Calculated properties

At the RPBE//rev-vdW-DF2 level, the elementary step Al(CH$_3$)$_3$Br* → Al(CH$_3$)$_2$Br* + CH$_3$* on the Al-terminated D0₂₃-ZrAl$_3$(110) slab (remark: further bonds break past the saddle) shows an activation barrier relative to the adsorbed reactant of 0.35 eV.
According to TASK on r²SCAN geometries, Se-substituted AlAs (F-43m, 1.56% Se occupancy on the As site, 3.4×10²⁰ cm⁻³) (periodic neutral impurities, r2SCAN lattice of the undoped host, spin-orbit coupling neglected) (remark: not checked against measurements) has a ΔE$_{VBM}$ (doped minus undoped, host cores aligned) of -0.024 eV, an unfolded weight at the valence band edge E$_v$ of 98 %, a selenium character of the valence band edge of 0.4 %, a dopant-induced CB edge shift (host-core reference) of -0.049 eV, a remaining spectral weight at the bottom of the conduction band of 99 % and a percentage contribution of selenium to the conduction band minimum (CBM) of 1.6 %.
According to LAK on r²SCAN geometries, an O atom (bonded to 2 Ga and 1 Zn; to 3 Ga and 1 Zn without the defect; 3.37 Å from the defect) at an O vacancy holding one H (charge -1; as H on metal; the missing O was bonded to 1 In, 2 Ga and 1 Zn; nearest metals Ga at 1.7 Å, Zn at 2.1 Å, In at 2.3 Å, Ga at 2.6 Å and Ga at 3.4 Å) in amorphous oxide with a metal composition of In:Ga:Zn = 1:4:1 (remark: such values missed their lab check; a learned potential made the glass; metals trap two of the electrons, and in HSE06 such forms are almost never as stable as charge +1; includes a lasting rearrangement of the glass; the sign means little, as η is near 1) has a ¹⁷O quadrupolar coupling constant C_Q of 3.55 MHz.
According to r²SCAN+rVV10, a surface N atom (bonded to 3 Ga, and to Al of the adsorbate; level with the adsorbate-free surface's top heavy atom; one of 2 alike) beside intact adsorbed AlCl3 on clean GaN(10-10) (adsorbed at a surface density of 1.01 × 10¹⁴ per cm²) (remark: at best metastable, as a reacted form is lower) has a distance from N to its nearest bonded Ga neighbour of 1.87 Å, a distance from N to its farthest bonded Ga neighbor of 1.98 Å and a d(N–Al_ads) of 2.02 Å.
According to r²SCAN, Si on Hf's site next to Si on Hf's site in monoclinic HfO2 [P21/c] (in its lowest form at each charge) (remark: not checked against measurements) has a minimum principal component of the elastic dipole tensor, charge state -2, Fermi level at the valence band maximum (positive for expansion) of -10.8 eV, an intermediate principal value of the force dipole tensor (elastic dipole, positive for dilation of the crystal) in the -2 charge state, E$_F$ at the valence band top of 11.9 eV and a largest eigenvalue of the defect force-dipole tensor at charge -2, with the Fermi level at the valence band edge (positive when the defect expands the lattice) of 13.8 eV.
At the G0W0@ωB97X-D3(BJ)//ωB97X-D3(BJ) level, gaseous GaCl3(py) (name: trichloro(pyridine)gallium) (remark: not checked against measurements) shows an ionization energy of occupied level 20, counted from the highest, degenerate levels grouped of 26.8 eV, an ionization energy of occupied level 21, counted from the highest, degenerate levels grouped of 26.8 eV, an ionization energy of occupied level 22, counted from the highest, degenerate levels grouped of 26.9 eV and an ionization energy of occupied level 23, counted from the highest, degenerate levels grouped of 30.9 eV.
According to TASK on r²SCAN geometries, Si-substituted AlP (F-43m, 3.12% Si occupancy on the P site, 7.6×10²⁰ cm⁻³) (periodically repeated neutral impurity with -43m point symmetry, at the pure host's r2SCAN lattice constants, SOC not included) (remark: not checked against measurements; another form is close in energy, and other methods may prefer it; its carriers are neither clearly free nor bound; the valence band edge is ill-defined) has a calculated average minority-spin in-gap impurity band energy relative to the VBM of 0.23 eV, a calculated bottom of the in-gap minority-spin impurity band, measured from the valence band maximum of -0.04 eV, a calculated highest energy of the dopant-induced gap band in the minority spin channel with respect to the VBM of 0.41 eV, a filling fraction of the minority-spin dopant-induced band in the bandgap of 67 %, a percentage silicon character of the dopant-induced in-gap band in the minority spin channel of 25 % and a combined contribution of the sites adjacent to the Si dopant to the spin-minority defect band in the gap of 17 %.
At the r²SCAN on HSE06 geometries level, Ga$_{\mathrm{Al}}$-Cu$_{\mathrm{i}}$ in corundum (Al$_2$O$_3$) (charge +3, spin 1, about C1 symmetry, nucleus: O with 1 Cu at 1.92 Å and 4 Al at 1.92 to 2.12 Å, 1.92 Å from the atom with the most spin) shows a C$_Q$(¹⁷O) of -3.43 MHz and a spin density integrated over the atom's Voronoi cell of 0.160 electrons.
At the r²SCAN level, Sc$_{\mathrm{Mg}}$-H$_{\mathrm{i}}$ in MgO (in the q = 0 charge state) (remark: such values missed their lab check, which had only other elements; the frozen core may make Mg's shifts 10 to 20% too large) shows a Mg 2p ΔBE (initial state, defective minus perfect crystal, 3-atom average at 2.3 Å from the defect center) of 0.28 eV, a Mg 2p ΔBE (initial state, defective minus perfect crystal, 4-atom average at 3.2 Å from the defect center) of -0.11 eV and an initial-state Mg 2p core-level binding energy shift relative to the pristine crystal for an atom 4.3 Å from the defect center of -0.18 eV.
At the optB88-vdW on rev-vdW-DF2 geometries level, an ordered monolayer of the sulfonic acid C12H26O3S (R-SO3H → RSO3* + ½ H2, R = dodecyl) on adsorbate-free Al(111) surface (remark: this kind of calculation missed its lab check) shows an energetically most favorable coverage on a per-molecule basis (out of 3.63, 4.15 and 4.84) of 3.63 molecules/nm².
According to HSE06 ΔSCF on r²SCAN geometries, Cu$_{\mathrm{Al}}$ in rhombohedral LaAlO$_3$ (charge +2, atom: Al with 6 O at 1.86 to 1.99 Å, 3.9 Å from the defect) (remark: such values missed their lab check, which had only other elements; the ground state's spin is unsure; less sure, as charge may have moved towards the hole) has an Al 2p core-level shift (CLS) referenced to the ideal bulk crystal of 0.29 eV.
According to DD-PBE0 on HSE06 geometries, Ti$_{\mathrm{Al}}$ in AlN (charge 0, spin 1/2, about Cs symmetry, nucleus: Al with 4 N at 1.88 to 1.90 Å, 3.16 Å from the atom with the most spin, mean of 2 alike) has an aluminum-27 nuclear quadrupole coupling eQV_zz/h of 2.18 MHz and a spin density integrated over the atom's Voronoi cell of 0.006 electrons.
At the rev-vdW-DF2 level, the band of the O-H stretch of hydrogen-bonded OH bonded to Si (one mode per cell) at the reacting site after the step Hf-O-H* + TiCl4 → Hf-O-TiCl3* + HCl (earlier: HfCl4 binds at O-H and loses Cl as HCl, then H2O replaces the grafted group's Cl with OH, releasing HCl (three times)) on α-cristobalite SiO$_2$(101) slab bearing 4.9 single silanols (≡Si-OH) per square nanometer of surface (simulation cell of 1.6 nm²) (remark: not checked against measurements; the product may have lower forms) shows a surface-normal component of the infrared intensity per cell of 140 km/mol.
At the LAK on r²SCAN geometries level, an O atom (bonded to 3 Ga at 1.84 to 2.02 Å) in amorphous Ga-Zn-O with Ga:Zn = 2:1 (defect-free quenched configuration #7) (remark: such values missed their lab check; a learned potential made the glass) shows a ¹⁷O quadrupolar coupling constant C_Q of 5.39 MHz.
At the rev-vdW-DF2 level, an AlCl3 adsorbate on Al-terminated RuAl(100) bearing 16.7 O atoms nm⁻² (1.07 nm² surface supercell) (remark: this method missed its lab check on clean surfaces; the surface itself rearranges; the layer rearranges into a lower form than its reference; it may split as it lands; the layer has a lower arrangement that the search missed) shows an adsorption energy E$_{ads}$ (negative = bound) of -3.05 eV.
According to ωB97X-D3(BJ), gaseous V(NtBu)Br3 (name: tribromo(tert-butylimido)vanadium) has a Hirshfeld partial charge on vanadium of 0.29 e, a Hirshfeld charge on the NtBu ligand of 0.05 e and a Hirshfeld charge per Br atom of -0.12 e.